At the TASK on r²SCAN geometries level, bulk AlN (P63mc) in which scandium occupies 2.78% of the aluminum positions (impurity density 1.3×10²¹ cm⁻³) (periodic dopants in the neutral charge state, lattice vectors of the r2SCAN-relaxed undoped host, spin-orbit effects omitted) (remark: not checked against measurements) shows a center of the conduction-band Sc d level relative to the valence band edge of 6.24 eV, an onset of the Sc d band within the conduction band, measured from the valence band top of 5.94 eV, a top of the Sc d states in the conduction band, measured from the valence band maximum of 6.73 eV, a filling fraction of the Sc d band within the conduction band of 0.0 % and a Sc contribution to the Sc d-derived level in the conduction band of 74 %.